DFT-HSE06 gives O_i point defect near the interface of a-HfO2 on a-In3GaZn2O8 (4.3 Å into amorphous In3GaZn2O8 from interface 2, bonded to 1 In + 2 O at charge +2 and to 3 In + 1 Zn at charge -2) (remark: one site in one model; its depth differs with its charge; this method missed its lab check) an isotropic 17O hyperfine splitting constant of the atom bearing the most spin density, in the +1 charge state of -50.9 MHz. DFT-HSE06 predicts that an O vacancy with 2 neighbouring Al substituted for 2 Hf, in the near-interface region of the monoclinic HfO2(001)/amorphous SiO2 stack (located in the monoclinic-phase HfO2, 0.2 Å off interface #1) (remark: one site in one model; this method missed its lab check) has an isotropic 17O hyperfine splitting constant of the atom bearing the most spin density, in the +1 charge state of -42.7 MHz. DFT-HSE06 gives interstitial O near the interface of SiO2 on the polar faces of 4H-SiC (model 3) (2.8 Å into the amorphous SiO2 from interface 1, the Si face, (0001), of 4H-SiC against SiO2, bonded to 2 Si at charge 0, bonded to 2 Si at charge -2) (remark: one site in one model; this method missed its lab check) an isotropic 17O hyperfine splitting constant of the atom bearing the most spin density, in the -1 charge state of -42.4 MHz. DFT-HSE06 gives the As_Al defect near the Al2O3/In0.5Ga0.5As(001) interface with cation termination (3.2 Å into the amorphous Al2O3 from interface 1, the upper cation-terminated (001) face of In0.5Ga0.5As against Al2O3, at a site bonded to 4 O) (remark: one site in one model; this method missed its lab check) an isotropic 17O hyperfine splitting constant of the atom bearing the most spin density, in the +1 charge state of -182.7 MHz.